| Crystal | Space group | Case | Functional | Result |
|---|---|---|---|---|
| GeTe₂F₁₂ | Pnnm | - | r2SCAN meta-GGA | nearest neighbours (Ge–F) 1.80 Å; nearest neighbours (Te–F) 1.86 Å |
| MnThSe3 | Cmcm | - | r2SCAN meta-GGA | vibrational free energy (50 K) 22 meV/atom; vibrational free energy (100 K) 17 meV/atom; vibrational free energy (200 K) -8 meV/atom; vibrational free energy (298 K) -44 meV/atom; vibrational free energy (600 K) -200 meV/atom; vibrational free energy (1000 K) -466 meV/atom |
| TiCuBaS₃ | Cmcm | - | r²SCAN and HSE06 | electronic permittivity 7.00; ionic permittivity 12.0; refractive index 2.65; birefringence 0.393; reflectance below the gap 0.204; electronic polarisability 19.6 Å³ per formula unit |
| BaPdI₄O₁₂ | P1 | electrons as charge carriers | r²SCAN+SOC | highest power factor over relaxation time (300 K) 10 ×10¹⁰ W/(m K² s); highest power factor over relaxation time (600 K) 11 ×10¹⁰ W/(m K² s); highest power factor over relaxation time (900 K) 9.5 ×10¹⁰ W/(m K² s) |